DFT results

Formula, Case, Theory, Remark, Result
reaction NiCp(NO)* → Ni(NO)* + (Cp)* on Ni-terminated δ-Ni2Si(100) (axes b < a < c) precovered with 13.4 Si per nm², 1.05 nm² of surface per periodic cell, harmonic transition-state theory on rev-vdW-DF2, "this method missed its lab check on clean surfaces' barriers; an adsorbed state may be short-lived; the barrier may be too high, as the path starts above the reactants' lowest state; the surface itself rearranges; DFT didn't follow the whole path; may be too fast, as any rise to the separated fragments isn't counted", log10 of the forward rate constant in s⁻¹ (200 °C) -2.7; log10 of the forward rate constant in s⁻¹ (300 °C) 0.1; log10 of the forward rate constant in s⁻¹ (400 °C) 2.1
reaction Zr(CH3O)(MeCp)2(CH3)* → Zr(cyclo[C(CH3)CHCCHCH])(CH3O)(MeCp)(CH3)* + H* on Al-terminated D023-ZrAl3(110), -, harmonic transition-state theory on optB88-vdW//rev-vdW-DF2, the same calculation in rev-vdW-DF2 missed its lab check on barriers, "log10 of the forward rate constant in s⁻¹ (200 °C) 4.3; log10 of the forward rate constant in s⁻¹ (300 °C) 5.8; log10 of the forward rate constant in s⁻¹ (400 °C) 6.9; log10 of the backward rate constant in s⁻¹ (300 °C, per site at unit coverages) 1.3; log10 of the reaction probability per collision from the gas (300 °C) -1.9"
the reaction cyclo[CH2CH2CH2CH2CHCH]* → cyclo[CH2CH2CH2CHCHCH]* + H* on Mo/Si-terminated tetragonal MoSi2(110), -, harmonic transition-state theory on rev-vdW-DF2, this method missed its lab check on barriers, "log10 of the forward rate constant in s⁻¹ (200 °C) 6.6; log10 of the forward rate constant in s⁻¹ (300 °C) 7.8; log10 of the forward rate constant in s⁻¹ (400 °C) 8.6; log10 of the backward rate constant in s⁻¹ (300 °C, per site at unit coverages) 8.8; log10 of the reaction probability per collision from the gas (300 °C) 0.0"
the reaction Sc(N(CH3)2)2* → Sc(CH3NCH2)(N(CH3)2)* + H* on Sc/Si-terminated ScSi(010) (axes c < a < b), -, harmonic transition-state theory on rev-vdW-DF2, "this method missed its lab check on barriers; the barrier may be too low, as DFT didn't follow the whole path", "log10 of the forward rate constant in s⁻¹ (200 °C) 8.7; log10 of the forward rate constant in s⁻¹ (300 °C) 9.4; log10 of the forward rate constant in s⁻¹ (400 °C) 10.0; log10 of the backward rate constant in s⁻¹ (300 °C, per site at unit coverages) 3.7"
reaction Hf(NH3)Cp2Cl* → Hf(HCl)(NH2)Cp2* on Hf/N-terminated HfN(100), -, harmonic transition-state theory on rev-vdW-DF2, "this method missed its lab check on barriers; only an estimate, as no saddle converged; a reactant or product has no intact minimum", log10 of the forward rate constant in s⁻¹ (200 °C) -8.0; log10 of the forward rate constant in s⁻¹ (300 °C) -4.1; log10 of the forward rate constant in s⁻¹ (400 °C) -1.4
elementary step AlFI* + * → AlI* + F* on Ni2Al3(10-11) with Al termination, -, harmonic transition-state theory on r2SCAN+rVV10//rev-vdW-DF2, the same calculation in rev-vdW-DF2 missed its lab check on barriers, "log10 of the forward rate constant in s⁻¹ (200 °C) 9.7; log10 of the forward rate constant in s⁻¹ (300 °C) 10.1; log10 of the forward rate constant in s⁻¹ (400 °C) 10.4; log10 of the backward rate constant in s⁻¹ (300 °C, per site at unit coverages) 7.0"
reaction Ti(CH3)2Cp2* → Ti(CH3)Cp2* + CH3* on Si-terminated C54-TiSi2(111) precovered with 8.8 Cl per nm², 1.82 nm² of surface per periodic cell, harmonic transition-state theory on RPBE//rev-vdW-DF2, "the surface itself rearranges; the layer rearranges into a lower form than its reference; the barrier may be far too high, as the path may not begin at the reactant's lowest pose; counts from the reactant's rearranged layer; the top may be too high, as its layer is in a higher form than the reactant's; may include a further rebuilding of the surface; no saddle, and the path may rise further; may be too fast, as any rise to the separated fragments isn't counted; the reactant is unbound in this method, so this means little", log10 of the forward rate constant in s⁻¹ (200 °C) 3.2; log10 of the forward rate constant in s⁻¹ (300 °C) 4.9; log10 of the forward rate constant in s⁻¹ (400 °C) 6.1
"Al(N(CH3)2)3* + CuCl* → Al(N(CH3)2)3Cl* + Cu* on η2-CuAl(001) (axis convention b < c < a), Al/Cu termination", -, harmonic transition-state theory on RPBE//rev-vdW-DF2, -, "log10 of the forward rate constant in s⁻¹ (200 °C, per site at unit coverages) -1.3; log10 of the forward rate constant in s⁻¹ (300 °C, per site at unit coverages) 1.0; log10 of the forward rate constant in s⁻¹ (400 °C, per site at unit coverages) 2.6; log10 of the backward rate constant in s⁻¹ (300 °C, per site at unit coverages) 7.4"
reaction Ru(Me-amd)2(CO)2* + O* → Ru(CH3NC(CH3)NCH2)(Me-amd)(CO)2* + OH* on Ru(0001) precovered with 7.5 O per nm², "1.59 nm² cell, Me-amd: N,N'-dimethylacetamidinate", harmonic transition-state theory on r2SCAN+rVV10//rev-vdW-DF2, "the same calculation in rev-vdW-DF2 missed its lab check on clean surfaces' barriers; may be too fast, as any rise to the separated fragments isn't counted", "log10 of the forward rate constant in s⁻¹ (200 °C, per site at unit coverages) -3.6; log10 of the forward rate constant in s⁻¹ (300 °C, per site at unit coverages) -0.8; log10 of the forward rate constant in s⁻¹ (400 °C, per site at unit coverages) 1.2"
the reaction SiOC(CF3)(CHC(CF3)(O))* → hfac* + Si* on Rh(100), hfac: hexafluoroacetylacetonate, harmonic transition-state theory on r2SCAN+rVV10//rev-vdW-DF2, "the same calculation in rev-vdW-DF2 missed its lab check on barriers; the barrier may be too low, as DFT didn't follow the whole path", "log10 of the forward rate constant in s⁻¹ (200 °C) 7.2; log10 of the forward rate constant in s⁻¹ (300 °C) 8.2; log10 of the forward rate constant in s⁻¹ (400 °C) 8.9; log10 of the backward rate constant in s⁻¹ (300 °C, per site at unit coverages) 3.9"
reaction Cu(P(CH3)3)(Cp)* → Cu(P(CH3)3)* + (Cp)* on Al-terminated θ-CuAl2(001) precovered with 21.9 Cu per nm², 1.83 nm² of surface per periodic cell, harmonic transition-state theory on rev-vdW-DF2, "this method missed its lab check on clean surfaces' barriers; an adsorbate's ring lies on the surface, and has nearly left its metal; it may split as it lands; the layer has a lower arrangement that the search missed; the saddle has no imaginary mode on a rigid slab; the layer is metastable; may be too fast, as any rise to the separated fragments isn't counted", log10 of the forward rate constant in s⁻¹ (200 °C) 12.2; log10 of the forward rate constant in s⁻¹ (300 °C) 12.2; log10 of the forward rate constant in s⁻¹ (400 °C) 12.3
Langmuir–Hinshelwood step TaBr4(ad) + Al(CH3CH(CH2)CH3)3Br(ad) → Ta(CH3CH(CH2)CH3)Br4(ad) + Al(CH3CH(CH2)CH3)2Br(ad) on Al-terminated Al3Ta(110), -, harmonic transition-state theory on r2SCAN+rVV10//rev-vdW-DF2, the same calculation in rev-vdW-DF2 missed its lab check on barriers; a much lower path may exist, "log10 of the forward rate constant in s⁻¹ (200 °C, per site at unit coverages) -8.4; log10 of the forward rate constant in s⁻¹ (300 °C, per site at unit coverages) -4.9; log10 of the forward rate constant in s⁻¹ (400 °C, per site at unit coverages) -2.4; log10 of the backward rate constant in s⁻¹ (300 °C, per site at unit coverages) -0.5"
the reaction NiCp(NO)* → Ni(Cp)* + NO* on Al/Ni-terminated NiAl(110) precovered with 6.4 CH3 per nm², 0.94 nm² cell, harmonic transition-state theory on rev-vdW-DF2, "this method missed its lab check on clean surfaces' barriers; the saddle has no imaginary mode on a rigid slab; may be too fast, as any rise to the separated fragments isn't counted", "log10 of the forward rate constant in s⁻¹ (200 °C) 4.6; log10 of the forward rate constant in s⁻¹ (300 °C) 6.1; log10 of the forward rate constant in s⁻¹ (400 °C) 7.1; log10 of the reaction probability per collision from the gas (300 °C, if the layer doesn't block it) 0.0"
dissociation of adsorbed CH3C(CH2)NH2 into adsorbed CH3C(CH)NH2 and H on the Co/Si-terminated CoSi2(110) surface, -, harmonic transition-state theory on RPBE//rev-vdW-DF2, -, "log10 of the forward rate constant in s⁻¹ (200 °C) 0.1; log10 of the forward rate constant in s⁻¹ (300 °C) 2.3; log10 of the forward rate constant in s⁻¹ (400 °C) 3.9; log10 of the backward rate constant in s⁻¹ (300 °C, per site at unit coverages) 3.9; log10 of the reaction probability per collision from the gas (300 °C) -11.4"
reaction Sc(cyclo[CCHCHCHCH])Cp2* → ScCp2* + cyclo[CCHCHCHCH]* on Al/Sc-terminated Al3Sc(111), -, harmonic transition-state theory on r2SCAN+rVV10//rev-vdW-DF2, "the same calculation in rev-vdW-DF2 missed its lab check on barriers; the surface itself rearranges; an adsorbate's ring lies on the surface, and has nearly left its metal", log10 of the forward rate constant in s⁻¹ (200 °C) 4.2; log10 of the forward rate constant in s⁻¹ (300 °C) 5.6; log10 of the forward rate constant in s⁻¹ (400 °C) 6.6
dissociation of adsorbed PtF6 into adsorbed PtF5 and adsorbed F on the Si-terminated (011) surface of PtSi (b < a < c setting) precovered with 2.5 H per nm², 1.58 nm² of surface per periodic cell, harmonic transition-state theory on RPBE//rev-vdW-DF2, "it may split as it lands; may be too fast, as any rise to the separated fragments isn't counted; further bonds break past the saddle", log10 of the forward rate constant in s⁻¹ (200 °C) 12.7; log10 of the forward rate constant in s⁻¹ (300 °C) 12.7; log10 of the forward rate constant in s⁻¹ (400 °C) 12.8